an O vacancy with added NH near the interface of amorphous SiO2 on β-Ga2O3(-201), 1.0 Å into the β-Ga2O3 from interface 1; HSE06 (remark: one site in one model; the passivant doesn't stay bonded at the defect; not checked against measurements); binding energy (positive if bound) relative to a free NH radical (charge +2 before and after) 2.07 eV; binding energy (positive if bound) relative to a free NH radical (charge +1 before and after) 5.09 eV; binding energy (positive if bound) relative to a free NH radical (charge 0 before and after) 7.33 eV; binding energy (positive if bound) relative to a free NH radical (Fermi level at mid-gap of β-Ga2O3) 4.18 eV; binding energy (positive if bound) relative to a free NH radical (Fermi level at the CBM of β-Ga2O3) 7.33 eV
O vacancy with added NH near the interface of Al2O3 on cation-terminated In0.5Ga0.5As(001), depth 0.1 Å in In0.5Ga0.5As from interface 1, upper cation-terminated In0.5Ga0.5As(001)/Al2O3 interface; r²SCAN (remark: one site in one model; includes a wider rearrangement of the stack; not checked against measurements); binding energy (positive if bound) relative to a free NH radical (charge 0 before and after) 4.26 eV; binding energy (positive if bound) relative to a free NH radical (Fermi level at the VBM of In0.5Ga0.5As) 4.26 eV; binding energy (positive if bound) relative to a free NH radical (Fermi level at mid-gap of In0.5Ga0.5As) 4.26 eV; binding energy (positive if bound) relative to a free NH radical (Fermi level at the CBM of In0.5Ga0.5As) 4.26 eV
an O vacancy with added NH near the interface of SiO2 on the polar faces of 4H-SiC (model 3), 0.8 Å into the amorphous SiO2 from interface 1, the Si face, (0001), of 4H-SiC against SiO2; HSE06 (remark: one site in one model; the passivant doesn't stay bonded at the defect; includes a wider rearrangement of the stack; its rebonding leaves an atom further out short of a bond; not checked against measurements); binding energy (positive if bound) relative to a free NH radical (charge +2 before and after) 4.98 eV
an O vacancy with added NH near the interface of orthorhombic HfO2(100) on amorphous SiO2, 0.7 Å into the orthorhombic HfO2 from interface 1; HSE06 (remark: one site in one model; not checked against measurements); binding energy (positive if bound) relative to a free NH radical (charge +1 before and after) 3.69 eV; binding energy (positive if bound) relative to a free NH radical (charge 0 before and after) 6.59 eV; binding energy (positive if bound) relative to a free NH radical (Fermi level at the CBM of orthorhombic HfO2) 6.59 eV